Calculated properties

crystal  space group  case  theory  mean radial shift ⟨Δr⟩ of the defect's first neighbours (negative if inward) [Å]  greatest distance moved by any host atom [Å]
cubic CdMn₇O₁₂  -  neutral antisite cadmium on the manganese sublattice (Cd_Mn) (6-fold site), simulation box of 40 atoms  r²SCAN  0.208  0.463
RhCo3N  Pm-3m  neutral N vacancy, 40-atom cell  r²SCAN  -0.106  0.106